Relaxed structures from a DFT study of interstitial O near the interface of amorphous HfO2 on amorphous In2O3

They can include metastable forms and reference structures, such as a clean host or a free molecule. Learned potentials proposed many of the starting structures, and made any amorphous part.

A periodic cell (Hf40In52O159), relaxed in r2SCAN:
251
Lattice="11 0 0 0 11 0 0 0 26.2338" pbc="T T T"
O 7.733 3.672 0.057
O 9.538 7.017 0.281
Hf 7.702 8.033 0.26
O 5.785 9.308 0.337
O 0.028 4.504 0.394
Hf 5.742 5.287 0.351
In 1.881 5.588 0.521
O 4.01 6.269 0.481
O 1.051 0.794 0.554
In 9.838 0.183 0.689
O 7.718 0.811 0.857
O 2.728 3.582 1.005
O 2.72 9.663 1.076
In 4.087 8.147 1.302
In 0.755 2.853 1.421
In 5.685 0.223 1.454
O 3.758 1.192 1.628
O 6.7 6.881 1.603
O 8.674 9.271 1.653
In 10.808 8.227 1.847
O 9.893 1.951 1.929
O 1.681 7.206 2.019
In 7.887 2.803 2.111
O 5.599 4.468 2.162
In 2.101 0.107 2.456
O 6.078 1.906 2.693
In 4.176 2.981 2.727
O 1.016 4.728 2.901
O 0.215 10.098 3.028
O 8.235 4.611 3.196
O 1.362 1.913 3.303
O 4.33 7.426 3.327
O 5.656 10.112 3.315
In 7.547 9.167 3.352
In 6.447 5.898 3.478
In 10.157 5.296 3.639
O 10.122 7.416 3.726
In 2.399 6.363 3.775
In 10.287 1.412 3.953
O 8.246 1.92 4.136
O 3.503 4.467 4.186
O 7.218 7.534 4.473
O 2.69 10.503 4.5
In 6.337 0.893 4.618
O 4.323 1.962 4.684
In 1.574 3.57 4.673
O 10.434 3.391 4.791
In 4.27 8.995 4.797
In 0.802 9.509 5
O 7.92 10.376 4.978
O 2.279 7.981 5.228
O 6.385 5.003 5.441
In 8.266 3.589 5.461
O 1.273 5.551 5.572
O 10.75 0.411 5.69
O 9.24 5.472 5.695
In 8.979 7.495 5.653
In 4.787 3.679 5.841
In 3.196 0.819 6.145
O 6.676 2.388 6.228
O 5.112 10.672 6.184
O 1.839 2.52 6.446
O 10.399 8.849 6.466
O 4.636 7.89 6.604
In 9.024 10.511 6.682
In 10.759 4.904 7.031
In 2.622 6.697 6.975
In 6.018 6.319 7.161
O 7.593 7.878 7.185
O 4.174 5.172 7.255
O 9.641 3.07 7.431
In 0.331 1.569 7.533
O 4.203 2.3 7.494
O 1.893 10.864 7.624
In 6.008 1.343 7.883
In 5.736 9.309 7.858
O 1.571 5 8.142
O 7.421 10.75 8.084
O 10.097 6.459 8.296
O 10.142 0.083 8.402
In 2.97 3.591 8.555
O 7.287 5.135 8.593
O 1.721 7.68 8.563
In 0.404 9.259 8.579
O 4.72 10.919 9.024
In 8.284 7.154 9.078
O 5.933 7.628 9.103
In 8.697 3.475 9.324
O 1.509 2.145 9.369
In 2.676 0.33 9.602
O 6.633 2.366 9.607
In 0.711 6.065 9.709
O 9.577 8.851 9.681
O 10.446 4.362 9.963
In 8.633 10.796 9.99
O 4.045 4.167 10.199
In 6.034 4.47 10.171
O 1.356 9.975 10.443
O 9.336 1.8 10.626
In 5.594 0.794 10.864
O 6.692 9.988 10.859
In 0.355 2.889 11.074
O 7.922 7.306 11.17
In 5.682 8 11.161
O 3.615 1.108 11.34
O 7.837 4.261 11.284
O 3.571 7.442 11.267
O 0.468 7.162 11.442
O 1.669 4.743 11.518
O 5.734 5.892 11.723
In 9.693 8.279 11.796
In 1.996 8.612 11.878
In 3.652 5.429 11.951
O 9.047 10.299 12.051
In 8.284 2.591 12.413
O 6.732 1.198 12.504
O 0.98 1.615 12.736
In 7.68 5.858 12.72
O 10.241 3.692 12.851
In 0.235 5.526 12.945
In 3.06 2.238 13.01
O 4.434 3.729 13.12
O 5.813 8.683 13.187
In 7.195 10.256 13.211
In 10.499 0.025 13.315
O 0.205 9.076 13.278
O 9.502 6.803 13.386
O 3.114 9.112 13.569
O 9.273 1.589 14.003
O 7.192 3.524 14.153
O 1.602 3.994 14.226
O 3.988 6.123 14.177
O 6.718 6.062 14.549
O 3.66 1.053 14.603
Hf 0.146 2.698 14.591
O 0.791 6.494 14.729
Hf 4.518 8.133 14.72
O 8.706 9.314 14.653
Hf 5.386 4.374 14.788
In 2.239 10.488 14.824
O 6.882 0.386 15.138
O 0.503 0.607 15.14
Hf 10.425 8.067 15.103
Hf 2.425 5.552 15.534
Hf 7.94 2.23 15.578
O 9.692 3.683 15.594
O 1.169 8.902 15.716
O 6.173 8.48 15.842
O 3.601 3.921 15.964
O 3.834 9.815 16.113
Hf 4.91 0.67 16.213
O 9.248 6.58 16.216
O 5.898 2.64 16.25
O 3.32 7.243 16.342
Hf 7.177 6.878 16.394
Hf 8.051 10.095 16.471
O 9.13 0.85 16.579
O 0.895 2.538 16.615
O 5.716 5.418 16.687
O 9.981 9.331 16.867
Hf 9.432 4.782 17.236
Hf 0.066 0.88 17.412
O 8.08 3.27 17.416
O 1.717 5.139 17.381
Hf 2.239 8.594 17.367
O 6.257 10.78 17.477
O 3.638 1.264 17.635
Hf 2.591 3.194 17.711
O 7.773 8.401 17.814
Hf 6.27 4 17.931
O 1.431 10.476 17.903
O 7.708 5.672 18.145
O 0.65 7.557 18.164
O 4.411 3.595 18.628
O 10.582 4.502 18.801
Hf 9.889 8.689 18.804
O 8.499 10.427 18.829
O 1.471 1.765 18.966
O 10.054 1.599 19.069
O 3.138 9.066 19.186
Hf 6.587 9.78 19.159
Hf 2.851 0.209 19.384
Hf 1.128 5.869 19.371
O 3.158 6.324 19.618
O 5.864 7.98 19.574
O 2.114 4.02 19.651
O 4.904 10.809 19.79
O 6.327 4.553 19.926
O 9.131 7.19 19.883
Hf 7.213 6.455 20.112
Hf 0.208 2.963 20.179
O 10.466 9.913 20.3
O 7.147 1.905 20.407
Hf 4.117 4.538 20.413
Hf 8.888 0.638 20.484
Hf 4.008 7.81 20.55
O 0.551 7.389 20.716
O 3.47 1.614 20.832
O 7.144 10.384 21.099
Hf 5.395 1.11 21.235
O 0.215 4.888 21.222
O 1.941 10.665 21.244
O 8.424 5.145 21.257
O 5.252 6.304 21.289
O 9.559 2.446 21.386
O 5.124 3.233 21.741
Hf 7.296 3.574 21.688
Hf 0.792 9.079 21.76
Hf 9.878 6.487 21.866
O 7.677 7.53 21.931
O 1.046 2.438 22.037
O 2.99 4.803 22.056
O 2.795 8.104 22.085
O 9.248 0.111 22.451
O 9.948 8.475 22.632
O 4.591 0.234 22.807
Hf 2.545 1.057 22.755
Hf 7.978 9.52 22.926
Hf 1.237 4.402 23.08
O 6.826 2.143 23.21
O 6.439 4.761 23.179
O 0.618 6.421 23.25
Hf 10.289 1.684 23.319
Hf 6.409 6.76 23.365
O 5.965 8.777 23.402
O 8.165 2.753 23.523
Hf 4.385 4.35 23.564
O 0.856 0.511 23.792
O 2.983 2.782 23.814
O 4.484 6.394 23.835
O 1.107 8.96 23.835
O 9.202 6.184 23.877
O 10.598 3.604 23.999
Hf 2.584 7.253 24.012
O 7.095 10.824 24.263
O 2.449 5.164 24.569
Hf 5.069 10.225 24.573
Hf 10.447 7.774 24.682
O 3.166 0.348 24.8
O 8.531 8.724 24.755
O 3.504 8.835 24.945
O 9.439 1.216 25.127
Hf 7.424 1.617 25.218
O 6.824 6.537 25.34
O 4.969 3.82 25.442
In 9.374 4.749 25.425
Hf 1.748 10.076 25.506
O 1.271 7.306 25.64
O 5.446 1.067 25.697
In 3.566 2.165 25.873
O 10.836 9.438 26.221

A periodic cell (Hf40In52O159), relaxed in r2SCAN:
251
Lattice="11 0 0 0 11 0 0 0 26.2338" pbc="T T T"
O 10.906 9.603 0.036
Hf 7.682 8.16 0.227
O 9.537 7.242 0.284
O 5.794 9.36 0.327
O 10.955 4.631 0.422
Hf 5.583 5.574 0.417
O 1.263 1.063 0.451
In 1.797 5.732 0.574
O 3.875 6.515 0.563
In 9.744 0.223 0.663
O 7.706 0.936 0.783
O 2.675 3.742 1.067
O 2.708 9.776 1.057
In 4.148 8.36 1.41
In 5.74 0.29 1.506
In 0.706 3.001 1.475
O 3.831 1.298 1.58
O 6.676 7.133 1.714
O 8.647 9.416 1.666
O 9.921 1.95 1.888
In 10.731 8.363 1.881
In 7.921 2.848 2.042
O 1.538 7.307 2.083
O 5.603 4.608 2.161
In 2.132 0.226 2.432
O 6.111 2.004 2.699
In 4.21 3.084 2.699
O 0.996 4.81 2.918
O 0.209 10.24 3.047
O 8.286 4.668 3.081
O 1.37 1.991 3.3
O 5.658 10.148 3.301
O 4.236 7.56 3.368
In 7.517 9.11 3.355
In 6.569 5.903 3.496
In 10.152 5.381 3.651
O 9.974 7.51 3.724
In 2.375 6.461 3.792
In 10.303 1.42 3.929
O 8.273 1.963 4.103
O 3.499 4.531 4.184
O 2.69 10.579 4.48
In 6.366 0.926 4.609
O 7.139 7.556 4.576
O 4.341 2.007 4.66
In 1.58 3.634 4.682
O 10.44 3.424 4.769
In 4.247 9.059 4.862
In 0.807 9.608 5.026
O 7.924 10.388 4.953
O 2.246 8.063 5.286
O 6.437 4.981 5.449
In 8.315 3.567 5.505
O 1.26 5.616 5.571
O 10.735 0.467 5.705
O 9.237 5.504 5.679
In 8.964 7.535 5.697
In 4.802 3.709 5.824
In 3.204 0.876 6.135
O 6.709 2.365 6.233
O 5.104 10.691 6.182
O 1.838 2.568 6.453
O 10.392 8.898 6.475
O 4.622 7.912 6.643
In 9.006 10.553 6.677
In 10.758 4.939 7.031
In 2.626 6.737 6.997
O 4.178 5.196 7.234
In 6.023 6.334 7.158
O 7.586 7.896 7.225
O 9.633 3.099 7.42
In 0.335 1.588 7.54
O 4.218 2.333 7.475
O 1.894 10.894 7.605
In 6.004 1.355 7.891
In 5.732 9.318 7.896
O 1.574 5.024 8.133
O 7.411 10.758 8.089
O 10.09 6.477 8.3
O 10.132 0.102 8.405
In 2.967 3.606 8.542
O 7.288 5.139 8.598
O 1.708 7.697 8.586
In 0.378 9.266 8.581
O 4.709 10.938 9.022
In 8.275 7.152 9.105
O 5.926 7.62 9.12
In 8.692 3.479 9.333
O 1.508 2.158 9.364
In 2.663 0.335 9.602
O 6.626 2.371 9.617
In 0.712 6.063 9.715
O 9.568 8.853 9.697
O 10.452 4.353 9.952
In 8.623 10.794 9.998
O 4.042 4.182 10.184
In 6.034 4.473 10.179
O 1.347 9.976 10.441
O 9.329 1.798 10.626
O 6.675 9.985 10.85
In 5.578 0.797 10.877
In 0.349 2.88 11.081
O 7.919 7.297 11.192
In 5.672 7.988 11.173
O 3.599 1.116 11.341
O 7.838 4.258 11.292
O 3.564 7.417 11.253
O 0.459 7.148 11.449
O 1.664 4.728 11.521
O 5.734 5.882 11.739
In 9.689 8.264 11.816
In 1.996 8.596 11.862
In 3.651 5.408 11.961
O 9.038 10.283 12.058
In 8.281 2.581 12.421
O 6.734 1.183 12.505
O 0.959 1.593 12.734
In 7.673 5.847 12.744
O 10.229 3.679 12.859
In 0.227 5.505 12.946
In 3.036 2.231 13.033
O 4.448 3.695 13.113
O 5.83 8.661 13.194
In 7.196 10.242 13.216
O 0.211 9.046 13.289
In 10.495 10.994 13.32
O 9.502 6.784 13.405
O 3.123 9.074 13.548
O 9.274 1.57 14.006
O 7.205 3.499 14.157
O 1.596 3.943 14.218
O 3.978 6.085 14.161
O 3.651 1.012 14.592
Hf 0.125 2.66 14.599
O 6.714 6.025 14.577
O 0.784 6.444 14.738
Hf 4.522 8.096 14.718
O 8.742 9.292 14.663
Hf 5.394 4.326 14.798
In 2.247 10.431 14.823
O 6.898 0.358 15.132
O 0.507 0.551 15.13
Hf 10.444 8.034 15.123
Hf 2.43 5.514 15.522
Hf 7.937 2.212 15.597
O 9.683 3.649 15.634
O 1.205 8.834 15.72
O 6.172 8.428 15.846
O 3.591 3.863 15.929
O 3.865 9.758 16.076
Hf 4.925 0.628 16.183
O 5.897 2.61 16.242
O 9.233 6.542 16.263
O 3.344 7.188 16.334
Hf 7.148 6.837 16.439
Hf 8.083 10.08 16.468
O 9.143 0.838 16.571
O 0.891 2.458 16.596
O 5.696 5.36 16.704
O 10.05 9.377 16.881
Hf 9.394 4.743 17.274
Hf 0.093 0.765 17.385
O 1.733 5.066 17.367
Hf 2.272 8.525 17.388
O 8.037 3.233 17.455
O 6.253 10.723 17.454
O 3.659 1.178 17.613
Hf 2.569 3.133 17.646
O 7.843 8.369 17.751
O 1.527 10.42 17.869
Hf 6.236 3.98 17.991
O 0.655 7.492 18.124
O 7.648 5.611 18.233
O 4.397 3.438 18.564
O 10.601 4.451 18.779
Hf 9.899 8.608 18.782
O 8.479 10.386 18.786
O 1.498 1.679 18.939
O 10.082 1.55 19.024
Hf 6.567 9.675 19.099
O 3.185 9.05 19.198
Hf 2.932 0.16 19.36
Hf 1.198 5.825 19.362
O 5.839 7.837 19.366
O 2.124 3.898 19.635
O 3.137 6.28 19.559
O 9.065 7.165 19.888
O 4.982 10.752 19.874
Hf 0.233 2.921 20.117
O 6.149 4.441 20.074
Hf 7.147 6.382 20.192
O 10.483 9.878 20.224
Hf 8.951 0.578 20.41
Hf 4.095 3.669 20.538
Hf 4.027 7.664 20.507
O 7.217 1.779 20.578
O 0.504 7.402 20.644
O 3.631 1.702 20.803
O 7.21 10.207 21.025
O 0.271 4.891 21.179
O 1.897 10.748 21.182
O 9.584 2.462 21.332
O 8.415 5.111 21.304
Hf 5.655 0.761 21.533
O 5.484 6.605 21.471
Hf 0.831 9.09 21.705
Hf 7.443 3.46 21.83
Hf 9.896 6.513 21.827
O 1.073 2.44 21.978
O 3.184 4.712 21.987
O 7.801 7.549 21.985
O 2.768 8.071 22.027
O 5.368 2.824 22.126
O 9.35 0.092 22.364
O 9.994 8.502 22.618
O 4.235 10.816 22.625
Hf 2.507 1.061 22.762
Hf 8.057 9.525 22.85
Hf 1.317 4.418 23.005
O 6.444 4.726 23.239
O 0.64 6.448 23.185
Hf 10.254 1.754 23.269
O 6.757 0.327 23.408
Hf 6.469 6.741 23.352
O 8.242 2.747 23.506
O 6.171 8.78 23.573
Hf 4.413 4.387 23.673
O 0.862 0.577 23.816
O 2.905 2.844 23.819
O 1.117 9.03 23.802
O 9.212 6.268 23.913
O 4.512 6.462 23.871
O 10.767 3.618 24.008
Hf 2.563 7.277 23.974
Hf 4.949 10.132 24.4
O 2.453 5.237 24.515
Hf 10.442 7.868 24.687
O 3.219 0.432 24.77
O 8.572 9.043 24.792
O 3.453 8.88 24.917
O 9.406 1.095 25.025
Hf 7.466 1.732 25.078
In 9.404 4.695 25.293
O 5.36 2.041 25.37
O 6.85 6.609 25.407
Hf 1.749 10.18 25.465
O 5.639 0.622 25.646
O 4.793 4.163 25.591
O 1.226 7.364 25.602
In 3.199 2.235 25.917
O 7.865 3.567 26.171

A periodic cell (Hf40In52O159), relaxed in r2SCAN:
251
Lattice="11 0 0 0 11 0 0 0 26.2338" pbc="T T T"
O 9.547 7.152 0.303
Hf 7.65 8.085 0.31
O 10.96 4.539 0.404
Hf 5.675 5.362 0.375
O 5.727 9.339 0.377
O 0.987 0.805 0.548
O 3.954 6.314 0.52
In 9.741 0.18 0.594
In 1.83 5.613 0.56
O 7.673 0.876 0.725
O 2.689 3.618 0.982
O 2.657 9.682 1.08
In 4.07 8.21 1.329
In 5.695 0.256 1.416
In 0.708 2.858 1.389
O 3.752 1.224 1.587
O 6.655 6.976 1.656
O 8.639 9.324 1.71
O 9.856 1.928 1.895
In 10.737 8.273 1.868
O 1.598 7.235 2.032
In 7.885 2.808 2.077
O 5.59 4.505 2.167
In 2.078 0.133 2.453
O 6.07 1.93 2.66
In 4.165 3 2.721
O 1.007 4.746 2.883
O 0.191 10.123 3.049
O 8.242 4.631 3.122
O 1.34 1.935 3.27
O 4.258 7.482 3.335
O 5.627 10.152 3.31
In 7.49 9.162 3.391
In 6.494 5.879 3.494
In 10.146 5.304 3.628
O 10.077 7.425 3.749
In 2.362 6.397 3.779
In 10.262 1.389 3.919
O 8.224 1.931 4.114
O 3.483 4.477 4.177
O 7.18 7.528 4.516
O 2.661 10.527 4.496
In 6.316 0.906 4.605
O 4.316 1.969 4.669
In 1.553 3.578 4.657
O 10.415 3.38 4.753
In 4.236 9.018 4.819
In 0.778 9.531 5.017
O 7.885 10.391 4.995
O 2.246 8.002 5.257
O 6.393 4.979 5.445
In 8.279 3.554 5.492
O 1.252 5.556 5.564
O 10.714 0.424 5.687
O 9.226 5.457 5.684
In 8.971 7.485 5.674
In 4.773 3.684 5.834
In 3.178 0.831 6.145
O 6.666 2.368 6.231
O 5.077 10.669 6.19
O 1.816 2.523 6.431
O 10.377 8.859 6.481
O 4.618 7.889 6.615
In 8.996 10.515 6.692
In 10.747 4.909 7.033
In 2.61 6.703 6.984
O 4.163 5.175 7.246
In 6.009 6.317 7.159
O 7.582 7.87 7.198
O 9.619 3.072 7.419
In 0.315 1.565 7.528
O 4.186 2.307 7.484
O 1.87 10.867 7.621
In 5.985 1.34 7.89
In 5.71 9.306 7.875
O 1.561 5.002 8.136
O 7.394 10.742 8.095
O 10.08 6.458 8.296
O 10.119 0.086 8.408
In 2.957 3.592 8.559
O 7.273 5.13 8.597
O 1.7 7.678 8.573
In 0.379 9.256 8.585
O 4.694 10.922 9.03
In 8.266 7.147 9.093
O 5.92 7.622 9.113
In 8.678 3.468 9.329
O 1.491 2.146 9.363
In 2.651 0.329 9.609
O 6.611 2.363 9.613
In 0.698 6.056 9.713
O 9.558 8.846 9.694
O 10.437 4.345 9.949
In 8.609 10.788 10.001
O 4.033 4.178 10.195
In 6.024 4.47 10.183
O 1.336 9.967 10.447
O 9.315 1.791 10.63
In 5.567 0.793 10.877
O 6.668 9.985 10.862
In 0.335 2.879 11.081
O 7.911 7.291 11.185
In 5.67 7.99 11.172
O 3.588 1.12 11.343
O 7.827 4.257 11.289
O 3.558 7.427 11.262
O 0.449 7.149 11.447
O 1.653 4.73 11.521
O 5.725 5.885 11.741
In 9.677 8.265 11.812
In 1.984 8.597 11.875
In 3.64 5.416 11.961
O 9.026 10.285 12.064
In 8.266 2.583 12.42
O 6.715 1.189 12.511
O 0.95 1.604 12.74
In 7.664 5.846 12.748
O 10.214 3.687 12.859
In 0.216 5.512 12.949
In 3.028 2.242 13.028
O 4.431 3.711 13.122
O 5.818 8.671 13.197
In 7.184 10.252 13.224
In 10.481 0.005 13.325
O 0.195 9.056 13.29
O 9.49 6.795 13.409
O 3.109 9.094 13.556
O 9.258 1.584 14.013
O 7.194 3.528 14.15
O 1.573 3.968 14.226
O 3.97 6.103 14.167
O 3.636 1.036 14.601
Hf 0.108 2.678 14.603
O 6.71 6.052 14.584
O 0.776 6.472 14.732
Hf 4.511 8.116 14.722
O 8.731 9.314 14.681
Hf 5.381 4.355 14.801
In 2.233 10.455 14.828
O 6.883 0.384 15.143
O 0.489 0.57 15.135
Hf 10.433 8.053 15.124
Hf 2.416 5.537 15.524
Hf 7.921 2.246 15.6
O 9.671 3.677 15.638
O 1.185 8.858 15.725
O 3.575 3.887 15.929
O 6.155 8.457 15.855
O 3.849 9.785 16.083
Hf 4.913 0.654 16.188
O 5.886 2.643 16.242
O 9.231 6.575 16.268
O 3.326 7.213 16.335
Hf 7.141 6.872 16.445
Hf 8.073 10.116 16.479
O 9.121 0.879 16.586
O 0.876 2.474 16.602
O 5.683 5.396 16.705
O 10.05 9.447 16.903
Hf 9.387 4.777 17.282
Hf 0.071 0.784 17.394
O 1.718 5.091 17.369
Hf 2.26 8.553 17.388
O 8.025 3.271 17.458
O 6.236 10.754 17.473
O 3.651 1.203 17.624
Hf 2.555 3.154 17.642
O 7.847 8.412 17.751
O 1.514 10.448 17.875
Hf 6.23 4.026 17.995
O 0.645 7.525 18.14
O 7.643 5.651 18.236
O 4.388 3.474 18.548
O 10.593 4.481 18.789
Hf 9.897 8.659 18.799
O 8.461 10.423 18.817
O 10.068 1.581 19.043
O 1.483 1.703 18.951
Hf 6.555 9.704 19.111
O 3.167 9.075 19.193
O 5.832 7.861 19.338
Hf 2.916 0.182 19.366
Hf 1.198 5.856 19.368
O 2.117 3.921 19.633
O 3.137 6.301 19.567
O 9.061 7.213 19.888
O 4.958 10.742 19.916
Hf 0.225 2.954 20.126
O 6.127 4.492 20.077
Hf 7.138 6.429 20.213
O 10.472 9.917 20.261
Hf 8.935 0.618 20.429
Hf 4.084 3.695 20.515
Hf 4.029 7.702 20.499
O 7.194 1.808 20.593
O 0.511 7.431 20.667
O 3.651 1.728 20.79
O 7.189 10.234 21.057
O 0.284 4.928 21.188
O 1.909 10.768 21.196
O 8.437 5.142 21.258
O 9.566 2.507 21.351
Hf 5.604 0.817 21.547
O 5.487 6.698 21.494
Hf 0.84 9.109 21.733
Hf 7.45 3.513 21.821
Hf 9.888 6.555 21.821
O 1.074 2.478 21.985
O 3.197 4.745 21.973
O 7.811 7.592 21.981
O 2.793 8.083 22.038
O 5.364 2.887 22.14
O 9.292 0.151 22.4
O 10.029 8.541 22.664
O 4.22 10.925 22.722
Hf 2.452 1.072 22.802
Hf 7.985 9.623 22.862
Hf 1.333 4.439 23.009
O 6.459 4.828 23.162
O 0.671 6.457 23.222
Hf 10.218 1.809 23.292
O 6.71 0.433 23.424
Hf 6.499 6.843 23.393
O 8.198 2.848 23.54
Hf 4.448 4.417 23.606
O 6.095 8.883 23.557
O 0.783 0.579 23.804
O 2.993 2.824 23.791
O 1.183 9.004 23.824
O 9.248 6.211 23.885
O 4.561 6.46 23.919
O 10.78 3.656 24.009
Hf 2.659 7.309 23.989
O 2.525 5.215 24.498
Hf 4.986 10.296 24.516
O 8.446 8.421 24.594
Hf 10.571 7.737 24.677
O 3.106 0.437 24.845
O 3.515 8.905 24.953
O 9.351 1.262 25.063
Hf 7.385 1.798 25.099
O 8.161 9.788 25.101
In 9.37 4.673 25.315
O 6.849 6.52 25.419
O 5.019 3.814 25.473
Hf 1.71 10.132 25.523
O 5.471 1.049 25.601
O 1.328 7.302 25.621
In 3.554 2.224 25.863
O 10.802 9.457 26.144
O 7.742 3.64 26.23

A periodic cell (Hf40In52O159, charge -2), relaxed in r2SCAN:
251
Lattice="11 0 0 0 11 0 0 0 26.2338" pbc="T T T"
Hf 7.697 8.393 0.077
O 7.672 4.072 0.216
Hf 5.78 5.26 0.332
O 9.508 7.285 0.27
O 5.708 9.487 0.291
O 0.005 4.551 0.379
In 1.88 5.65 0.526
O 1.038 0.79 0.607
O 4.003 6.308 0.557
In 9.8 0.251 0.672
O 7.661 1.097 0.821
O 2.711 3.634 1.007
O 2.72 9.6 1.114
In 4.296 8.204 1.308
In 5.707 0.367 1.408
In 0.738 2.893 1.421
O 3.758 1.253 1.585
O 8.688 9.54 1.618
O 6.722 7.47 1.801
In 10.681 8.306 1.814
O 9.884 2.024 1.945
In 7.866 2.904 2.054
O 1.457 7.171 2.057
O 5.571 4.636 2.205
In 2.11 0.115 2.443
O 6.035 2.042 2.705
In 4.147 3.06 2.718
O 0.949 4.702 2.918
O 0.225 10.104 3.033
O 8.179 4.684 3.244
In 7.452 9.084 3.232
O 1.349 1.922 3.317
O 5.62 10.198 3.269
O 4.272 7.459 3.357
In 6.398 6.057 3.472
In 10.124 5.371 3.628
In 2.357 6.412 3.75
O 9.898 7.479 3.686
In 10.254 1.457 3.95
O 8.215 1.956 4.102
O 3.45 4.506 4.185
O 2.682 10.526 4.509
In 6.336 0.902 4.574
O 7.024 7.641 4.621
O 4.286 1.993 4.677
In 1.535 3.587 4.675
O 10.382 3.438 4.849
In 4.267 9.027 4.809
O 7.922 10.351 4.9
In 0.778 9.546 4.997
O 2.239 8.011 5.235
In 8.171 3.675 5.357
O 6.327 5.049 5.435
O 1.224 5.588 5.555
In 8.88 7.568 5.635
O 10.726 0.449 5.687
O 9.175 5.539 5.695
In 4.755 3.702 5.827
In 3.18 0.846 6.139
O 6.658 2.413 6.203
O 5.106 10.696 6.186
O 1.819 2.545 6.458
O 10.364 8.87 6.46
O 4.584 7.921 6.636
In 8.985 10.547 6.634
In 10.705 4.904 6.974
In 2.576 6.713 6.96
O 4.124 5.19 7.247
In 5.976 6.346 7.16
O 7.56 7.908 7.237
In 0.306 1.584 7.546
O 4.19 2.32 7.493
O 9.668 3.078 7.511
O 1.874 10.886 7.63
In 5.998 1.366 7.865
In 5.72 9.324 7.872
O 1.509 4.986 8.13
O 7.403 10.77 8.073
O 10.043 6.403 8.316
O 10.109 0.075 8.389
In 2.935 3.603 8.541
O 7.254 5.138 8.608
O 1.665 7.674 8.554
In 0.373 9.274 8.563
O 4.699 10.939 9.024
In 8.254 7.144 9.093
O 5.886 7.628 9.113
O 1.485 2.149 9.386
In 8.704 3.5 9.361
In 2.657 0.336 9.615
O 6.61 2.359 9.615
In 0.661 6.053 9.691
O 9.568 8.834 9.696
In 8.617 10.783 9.989
O 10.409 4.391 10.116
O 4.019 4.176 10.183
In 6.012 4.45 10.177
O 1.349 9.956 10.437
O 9.32 1.786 10.64
O 6.67 9.981 10.844
In 5.572 0.795 10.87
In 0.345 2.851 11.114
O 7.903 7.289 11.184
In 5.657 7.986 11.164
O 7.801 4.234 11.316
O 3.551 7.411 11.262
O 3.592 1.111 11.361
O 0.461 7.122 11.444
O 1.675 4.679 11.576
O 5.718 5.879 11.728
In 9.685 8.245 11.806
In 1.982 8.584 11.873
In 3.643 5.396 11.969
O 9.029 10.265 12.058
In 8.274 2.563 12.44
O 6.722 1.167 12.511
In 7.648 5.845 12.742
O 0.946 1.557 12.76
O 10.213 3.647 12.906
In 0.202 5.479 12.934
In 3.021 2.23 13.058
O 4.453 3.679 13.119
O 5.825 8.648 13.19
In 7.189 10.232 13.224
O 0.203 9.015 13.285
O 9.486 6.769 13.397
In 10.462 10.95 13.37
O 3.119 9.069 13.555
O 9.253 1.539 14.03
O 7.199 3.471 14.178
O 1.591 3.895 14.246
O 3.966 6.071 14.158
O 3.655 1.002 14.613
Hf 0.108 2.63 14.626
O 6.702 6.007 14.582
O 0.772 6.413 14.732
Hf 4.515 8.078 14.722
O 8.762 9.301 14.671
Hf 5.391 4.302 14.813
In 2.245 10.428 14.835
Hf 10.439 8.009 15.141
O 6.892 0.33 15.151
O 0.495 0.526 15.155
Hf 2.422 5.485 15.521
Hf 7.925 2.193 15.626
O 9.668 3.623 15.663
O 1.2 8.82 15.71
O 6.168 8.414 15.837
O 3.588 3.841 15.925
O 3.86 9.738 16.084
Hf 4.93 0.6 16.213
O 5.891 2.585 16.255
O 9.22 6.521 16.252
O 3.334 7.167 16.329
Hf 7.142 6.825 16.46
Hf 8.088 10.06 16.498
O 9.135 0.823 16.601
O 0.872 2.43 16.621
O 5.685 5.347 16.707
O 10.047 9.343 16.905
Hf 9.377 4.734 17.301
Hf 0.07 0.755 17.439
O 1.736 5.04 17.364
Hf 2.264 8.505 17.388
O 8.028 3.211 17.481
O 6.265 10.713 17.497
O 3.646 1.146 17.626
Hf 2.559 3.102 17.656
O 7.837 8.362 17.747
O 1.492 10.391 17.892
Hf 6.238 3.984 18.011
O 0.661 7.46 18.107
O 7.647 5.599 18.229
O 4.392 3.424 18.535
O 10.606 4.428 18.779
Hf 9.929 8.604 18.842
O 8.51 10.358 18.825
O 1.481 1.655 18.955
O 10.059 1.524 19.085
Hf 6.6 9.639 19.143
O 3.163 9.019 19.183
O 5.849 7.804 19.341
Hf 2.916 0.12 19.383
Hf 1.21 5.806 19.363
O 2.122 3.871 19.627
O 3.15 6.249 19.57
O 9.057 7.151 19.856
O 4.963 10.653 19.906
Hf 0.22 2.906 20.148
O 6.102 4.459 20.064
Hf 7.127 6.362 20.266
O 10.472 9.884 20.31
Hf 8.943 0.532 20.506
Hf 4.099 3.671 20.511
Hf 4.056 7.65 20.506
O 7.214 1.775 20.624
O 0.494 7.4 20.611
O 3.679 1.692 20.749
O 7.244 10.178 21.061
O 0.296 4.88 21.169
O 8.457 5.023 21.215
O 1.907 10.73 21.186
O 9.59 2.435 21.403
Hf 5.594 0.78 21.503
O 5.484 6.65 21.513
Hf 0.861 9.045 21.746
Hf 9.884 6.479 21.813
Hf 7.476 3.445 21.912
O 1.11 2.443 21.975
O 3.211 4.717 21.966
O 7.83 7.435 21.955
O 2.806 8.058 22.017
O 5.37 2.899 22.124
O 9.278 0.126 22.516
O 10.034 8.471 22.64
O 4.186 10.911 22.693
Hf 2.466 1.041 22.811
Hf 1.363 4.431 23
Hf 7.99 9.588 23.039
O 6.524 4.823 23.24
O 0.746 6.456 23.154
O 6.615 0.412 23.284
Hf 10.293 1.771 23.342
Hf 6.563 6.862 23.481
O 6.028 8.871 23.479
O 8.187 2.732 23.63
Hf 4.484 4.417 23.595
O 0.814 0.529 23.803
O 3.016 2.798 23.788
O 9.409 5.964 23.826
O 1.187 8.976 23.805
O 4.572 6.438 23.897
O 10.864 3.607 24.007
Hf 2.657 7.282 23.979
O 8.342 8.101 24.398
O 2.535 5.199 24.503
Hf 4.959 10.279 24.504
Hf 10.488 7.678 24.632
O 3.098 0.395 24.867
O 3.518 8.875 24.934
Hf 7.491 1.308 24.994
O 7.902 10.316 25.096
O 9.564 1.474 25.228
In 9.38 4.487 25.311
O 4.96 3.826 25.481
O 5.473 1.067 25.55
O 6.678 6.721 25.554
O 1.305 7.322 25.602
Hf 1.73 10.038 25.555
In 3.541 2.21 25.854
O 10.785 9.512 26.076
